Compound	Space group	Case	Theory	Remark	Result
AlCa$_{3}$O$_{4}$F	I4/mcm	-	GGA-PBEsol	-	static dielectric constant 34
TaNbCo6	Fm-3m	+1% biaxial strain in the (110) plane	r²SCAN	-	room-temperature resistivity 11 μΩ·cm
InAgTeSe	I2$_{1}$2$_{1}$2$_{1}$	-	GGA-PBEsol	-	enthalpy of formation -0.3 eV/atom
tantalum titanium carbide TaTi$_{5}$C$_{3}$	P31m	-	GGA-PBEsol	-	lowest optical phonon frequency at Γ (imaginary shown as negative) 172.3 cm^-1
In3Al3P5Bi	Cm	-	r2SCAN+D4	-	V/N 24 A^3/atom
LuAl	Pm-3m	-	SevenNet-l3i5 (machine-learned potential)	-	compression modulus 68 GPa
CrCu$_{5}$ intermetallic	Cmmm	-	PET-OMat-S (machine-learned potential)	not the ground state	G$_{VRH}$ 49.09 GPa; Young's modulus (Voigt–Reuss–Hill average) 130.6 GPa; ν$_{H}$ 0.330; polycrystalline longitudinal sound velocity 4.818 km/s; v$_{t}$ (polycrystal) 2.428 km/s; Θ$_{D}$ (elastic) 351.3 K
BeSrSbH	P3m1	under uniaxial strain of +3% in the [0001] direction, other dimensions fixed	PET-MAD-S 1.6 (machine-learned potential)	-	lowest optical phonon frequency at Γ (imaginary shown as negative) 112.8 cm^-1
AcSCl	F-43m	-	HSE	without LO-TO splitting	highest optical phonon frequency at Γ 220 cm^-1
TiWC	I41md	-	SevenNet-l3i5 (machine-learned potential)	doubtful: it relaxed to a cell whose proportions differ from the given one's by over 8%	lowest optical phonon frequency at Γ (imaginary shown as negative) 114.2 cm^-1
MgZnIn intermetallic	F-43m	with the lattice vectors of MgAuIn	GGA-PBEsol	-	room-temperature resistivity 7 μΩ·cm
Zn$_{5}$HgS$_{3}$Te$_{3}$	P3m1	-	GGA-PBEsol	-	G$_{VRH}$ 22.05 GPa; Young's modulus (Voigt–Reuss–Hill average) 58.52 GPa; single-crystal elastic constant C11 84.73 GPa; single-crystal elastic constant C12 41.52 GPa; single-crystal elastic constant C13 35.52 GPa; single-crystal elastic constant C33 115.2 GPa
YNi2Zn3	P6/mmm	-	HSE	-	V/N 15 A^3/atom
wurtzite Si$_{0.5}$Ge$_{0.5}$	P6$_{3}$mc	+2.4% (0001) biaxial strain	GGA-PBEsol	-	strain energy 14.62 meV/atom; mean biaxial stress (tension positive) 4.361 GPa
titanium indium silicide Ti$_{3}$InSi$_{2}$	P4/mmm	-	HSE	doubtful: it includes the strain energy of another functional's geometry	enthalpy of formation -0.4 eV/atom
cadmium zinc selenide Cd$_{4}$Zn$_{3}$Se$_{7}$	R3m	with the lattice vectors of Cd$_{4}$Zn$_{3}$S$_{7}$	HSE	-	theoretical lowest direct bandgap 1.923 eV